Within DFT (PBE), ordered TiSi$_{0.5}$Ge$_{0.5}$ (space group No. 47) (-1.2% (100) biaxial strain) is found to have a maximum first-shell Si–neighbour separation r$_{max}$ of 2.887 angstrom and a (100) out-of-plane strain of 1.086 %.